First-principles data

compound	symmetry	system	functional	remark	isotropic component of the ¹⁷⁷Hf hyperfine tensor [MHz]	¹⁷⁷Hf anisotropic hyperfine parameter b (A∥ = a + 2b) [MHz]
hafnium(IV) oxide	Pca2₁	silicon replacing hafnium (Si_Hf), charge +1, spin 1/2, about C1 symmetry, nucleus: Hf with 7 O at 2.10 to 2.24 Å, 3.62 Å from the atom with the most spin	r2SCAN on HSE06 geometries	the electron may be partly the host's own; the isotropic part lacks core polarization	-9.26	0.21